Computed values

[DFT (r2SCAN)] YZr4Ir5 (P4/mmm): plasma frequency = 4.75 eV, RMS Fermi velocity = 4.67 ×10⁵ m/s, resistivity–mean free path product (ρλ) = 11.0 ×10⁻¹⁶ Ω m², minimum unscreened plasma frequency = 2.26 eV, largest intraband plasma frequency = 5.60 eV, resistivity × MFP along the best axis = 8.10 ×10⁻¹⁶ Ω m²